Calculated properties

rock salt MgS (space group Fm-3m, #225), carriers: holes
functional: full matrix elements in PBEsol, on HSE06's bands
hole mobility calculated with full matrix elements: 18 cm² V⁻¹ s⁻¹

As3Mg2PSn2 (space group C2, #5)
functional: full matrix elements in PBEsol, on HSE06's bands
hole mobility calculated with full matrix elements: 210 cm² V⁻¹ s⁻¹

chalcopyrite MgP2Si
functional: full matrix elements in PBEsol, on HSE06's bands
hole mobility calculated with full matrix elements: 260 cm² V⁻¹ s⁻¹

AgMg2InTe4 (space group I-42m), carriers: holes
functional: full matrix elements in PBEsol, on HSE06's bands
hole mobility calculated with full matrix elements: 75 cm² V⁻¹ s⁻¹

CaF6Ge (space group R-3, #148)
functional: full matrix elements in PBEsol, on HSE06's bands
hole mobility calculated with full matrix elements: 0.0 cm² V⁻¹ s⁻¹

RhSSb (space group P213, #198)
functional: full matrix elements in PBEsol, on HSE06's bands
remark: not converged
hole mobility calculated with full matrix elements: 300 cm² V⁻¹ s⁻¹

BeTe (space group F-43m, #216)
functional: full matrix elements in PBEsol, on HSE06's bands
hole mobility calculated with full matrix elements: 520 cm² V⁻¹ s⁻¹

S4SnZn2 (space group I-42m, #121)
functional: full matrix elements in PBEsol, on HSE06's bands
hole mobility calculated with full matrix elements: 26 cm² V⁻¹ s⁻¹

Ca2CdP2 (space group Cmc21, #36)
functional: full matrix elements in PBEsol, on HSE06's bands
remark: not converged
hole mobility calculated with full matrix elements: 90 cm² V⁻¹ s⁻¹

Ag4HfTe4 (space group I-42m, #121)
functional: full matrix elements in PBEsol, on HSE06's bands
hole mobility calculated with full matrix elements: 100 cm² V⁻¹ s⁻¹

BaS4Sn3 (space group Pm, #6)
functional: full matrix elements in PBEsol, on HSE06's bands
hole mobility calculated with full matrix elements: 43 cm² V⁻¹ s⁻¹

Al2Te3 (space group Cc, #9), carriers: holes
functional: full matrix elements in PBEsol, on HSE06's bands
hole mobility calculated with full matrix elements: 100 cm² V⁻¹ s⁻¹

1T-HfS2 (space group P-3m1, #164)
functional: full matrix elements in PBEsol, on HSE06's bands
hole mobility calculated with full matrix elements: 36 cm² V⁻¹ s⁻¹

Cd3BeS4 (space group I-42m)
functional: full matrix elements in PBEsol, on HSE06's bands
hole mobility calculated with full matrix elements: 34 cm² V⁻¹ s⁻¹

Mg2P2Sr (space group P-3m1, #164)
functional: full matrix elements in PBEsol, on HSE06's bands
hole mobility calculated with full matrix elements: 46 cm² V⁻¹ s⁻¹

AlCuMg2Se4 (space group I-4, #82), carriers: holes
functional: full matrix elements in PBEsol, on HSE06's bands
hole mobility calculated with full matrix elements: 29 cm² V⁻¹ s⁻¹

chalcopyrite-type P2SnZn
functional: full matrix elements in PBEsol, on HSE06's bands
hole mobility calculated with full matrix elements: 260 cm² V⁻¹ s⁻¹

defect chalcopyrite CdGa2Se4
functional: full matrix elements in PBEsol, on HSE06's bands
hole mobility calculated with full matrix elements: 47 cm² V⁻¹ s⁻¹

In3AlO6 (space group R3), carriers: holes
functional: full matrix elements in PBEsol, on HSE06's bands
hole mobility calculated with full matrix elements: 6.1 cm² V⁻¹ s⁻¹

InS (space group P63/mmc, #194), carriers: holes
functional: full matrix elements in PBEsol, on HSE06's bands
hole mobility calculated with full matrix elements: 34 cm² V⁻¹ s⁻¹

AgBaHoSe3 (space group Cmcm, #63)
functional: full matrix elements in PBEsol, on HSE06's bands
hole mobility calculated with full matrix elements: 35 cm² V⁻¹ s⁻¹

MgSc2Se4 spinel
functional: full matrix elements in PBEsol, on HSE06's bands
hole mobility calculated with full matrix elements: 41 cm² V⁻¹ s⁻¹